According to DFT-r2SCAN, La5In2Si [Pbam] (remark: metallic, and in good metals electrons carry most of the heat) has a bulk modulus divided by modulus of rigidity of 1.98, a compressional wave velocity of 3.42 km s⁻¹, a transverse sound velocity of 1.88 km s⁻¹, a Debye velocity of 2.10 km s⁻¹, a T_D of 198 K and a minimum phonon thermal conductivity of 0.40 W/(m K).